compound & space group & case & functional & remark & result & measured \\
\hline
manganese selenide & Pmc2$_1$ & on the lattice of MnS & B3PW91 & - & magnetic moment per atom 0.00 μB/atom & - \\
ordered Cd$_{0.6}$Hg$_{0.4}$Se$_{0.6}$Te$_{0.4}$ & Cm & - & DFT-r2SCAN & - & volume per atom 31.4 A^3/atom & - \\
BaSr3Mg2As4 & Cm & -0.75% uniaxial strain along [001] & DFT-r2SCAN & - & unit cell dimension a 16.76 Å; unit-cell edge length b 4.474 Å; unit-cell parameter c 7.951 Å; crystallographic density D$_x$ 4.169 g/cm3; average nearest-neighbor distance ⟨d$_{NN}$⟩ 2.867 Å; minimum first-shell distance around Ba 3.156 Å & - \\
Cd$_4$SnSe$_2$Te$_3$ & R3m & - & HISS & - & volume per atom 26.4 A^3/atom & - \\
ordered Hf$_{0.5}$Zr$_{0.5}$GeO$_4$ & I-4m2 & +1.5% biaxial strain in the (100) plane & DFT-PBEsol & - & static dielectric constant 15.6 & - \\
HfAuGa intermetallic & P-6m2 & - & SCAN+rVV10 & doubtful: it relaxed to a cell whose proportions differ from the given one's by over 8% & volume per atom 17.5 A^3/atom & - \\
tin silicide SnSi$_5$ & Imm2 & -4.5% uniaxial strain along [001] & PET-OMAD-S (machine-learned potential) & - & volume per atom 21.7 A^3/atom & - \\
Co$_3$IrSb$_4$TeSe$_3$ & R3 & - & optB88-vdW+U & doubtful: it includes the strain energy of another functional's geometry & ΔH$_{mix}$ relative to Ir$_4$Sb$_4$TeSe$_3$ (R3) and Co$_4$Sb$_4$TeSe$_3$ (R3) -0.918 meV per atom & - \\
magnesium scandium titanium nitride MgScTi$_2$N & P4/mmm & - & DFT-r2SCAN & - & formation energy from the elements -0.81 eV per atom & - \\
IrSiGe & Pmn21 & - & DFT-r2SCAN & - & electronic density of states near the Fermi level (within about 0.2 eV) 0.317 states/eV per atom & - \\
TaW$_2$CN$_2$ & Cm & - & SevenNet-0 (machine-learned potential) & - & compression modulus 331 GPa & - \\
CaMgTl$_2$Br$_3$Cl$_3$ & P1 & - & N12 & doubtful: it includes the strain energy of another functional's geometry & ΔH$_{mix}$ relative to CaMgTl$_2$Cl$_6$ (R-3) and CaMgTl$_2$Br$_6$ (R-3) -1.833 meV per atom & - \\
B3 aluminum arsenide & - & - & PET-MAD-S 1.6 (machine-learned potential) & - & formation energy from the elements -0.61 eV per atom & formation enthalpy = -116.3 kJ/mol (cubic, 298 K) \\
ordered AgInSe$_{0.5}$S$_{1.5}$ & C2 & +0.5% biaxial strain in the (001) plane & HSE12 & - & volume per atom 25.6 A^3/atom & - \\
PbHfO3 & R3c & - & DFT-PBEsol & - & compression modulus 127 GPa & PbHfO3 (orthorhombic perovskite, Pbam): bulk modulus = 142 GPa \\
NbPt$_3$ intermetallic & Pm-3m & +1% biaxial strain in the (001) plane, other dimensions held & BEEF-vdW & - & computed bandgap energy 0.00 eV & - \\
LiLa2AuO2Te2 & P-4m2 & -0.75% biaxial strain in the (001) plane & HISS & - & computed E$_g$ (direct) 2.534 eV; elastic strain energy 1.010 meV per atom; mean in-plane stress (negative in compression) -1.004 GPa & - \\
vanadium iron fluoride VFeF$_6$ & R-3 & -2% biaxial strain in the (0001) plane & DFT-r2SCAN & - & lowest Γ-point phonon frequency excluding acoustic modes (imaginary reported as negative) 133.4 cm-1 & - \\
lithium manganese tin selenide Li$_2$MnSnSe$_4$ & I-4 & - & DFT-r2SCAN & - & magnetic moment per atom 0.00 μB/atom & - \\
Lu2NbVO8 & I-4 & - & DFT-PBEsol & - & volume per atom 11.5 A^3/atom & - \\
CoNi3Cu2Sn2 & Fmmm & - & AM05 & - & electronic density of states near the Fermi level (within about 0.2 eV) 0.451 states/eV per atom & - \\
Ba2MgIn3 & Cm & +1.5% biaxial strain in the (001) plane & DFT-HSE06 & - & electronic density of states near the Fermi level (within about 0.2 eV) 0.427 states/eV per atom; elastic strain energy 3.345 meV per atom; mean in-plane stress (negative in compression) 1.006 GPa & - \\
Al5P4As & I-4m2 & - & PET-OMat-S (machine-learned potential) & - & volume per atom 21.4 A^3/atom & - \\
ordered Mg$_{0.4}$Zn$_{0.6}$O & R3m & - & DFT-PBEsol & - & computed E$_g$ (direct) 1.288 eV & Mg0.4Zn0.6O (alloy, wurtzite, P63mc): optical gap = 4.35 eV (film, 298 K, direct-gap plot, excitonic edge, barrier layer, optical transmittance) \\